DFT results

r2SCAN ΔSCF on r2SCAN+rVV10 geometries run on dehydrated a-SiO2 (strained, exposed Si sites, 1.4 free OH nm⁻²), C atom (bonded to 3 H and C) of intact adsorbed MeCHO, surface concentration Γ = 0.69 nm⁻² (remark: not checked against measurements; one small patch, and a learned potential made the glass; the surface is metastable, as it has a lower form; at best metastable, as a reacted form is lower; less sure, as electrons probably drifted into a level that the hole pulls down) finished: core-level C 1s binding-energy shift (relative to C bonded to 3 H and C in gaseous MeCHO) = 0.55 eV, final-state (screening) part of the C 1s shift (relative to C bonded to 3 H and C in gaseous MeCHO) = -0.93 eV